{"formula": "hexagonal BaZnGe", "sg": "P6₃/mmc", "xc": "r²SCAN", "heat of formation [eV/atom]": -0.60}
{"formula": "Heusler LiNi₂Ge", "case": "Zn(Ni), 1 in every 16 substituted", "xc": "r2SCAN+rVV10", "substitution energy [eV]": 0.57}
{"formula": "monoclinic HgTl₂SnI₄", "sg": "C2/m", "case": "neutral Iᵢ, 24-site supercell", "xc": "r²SCAN", "largest displacement magnitude among host-lattice atoms [angstrom]": 3.655}
{"formula": "tetragonal MoPt₃", "sg": "P4/mmm", "case": "Re(Mo), 1 in every 9 substituted", "xc": "optB88-vdW", "remark": "doubtful: it includes the strain energy of another functional's geometry", "substitution energy [eV]": 0.49}